First-principles data

With r2SCAN, we obtain for Pb3Zn3WO6(PO4)2 (space group No. 150) an average volume of lead atoms by Bader partitioning of 22.5 Å3, an average volume of zinc atoms by Bader partitioning of 10.1 Å3, an average volume of tungsten atoms by Bader partitioning of 8.6 Å3, an average volume of phosphorus atoms by Bader partitioning of 2.9 Å3 and an average volume of oxygen atoms by Bader partitioning of 14.6 Å3.
Calculations on Mn4AuS8 (space group F-43m) with r2SCAN yield a shortest Mn–S distance of 2.36 Å and a shortest Au–S distance of 2.39 Å.
Calculations on double perovskite NiMnIn2O6 with r2SCAN+U yield a VB effective density of states at 300 K of 4.4e+19 cm^-3, a ΔE to next VB (same spin) of 0.00 eV and a splitting between the highest spin-up and highest spin-down valence states of 0.64 eV.
Calculations on Sr2CuAu6Si (space group No. 166) with r2SCAN yield a reflectivity at 450 nm of 54 %, a reflectivity at 550 nm of 51 %, a reflectivity at 633 nm of 60 % and a reflectivity at 650 nm of 62 %.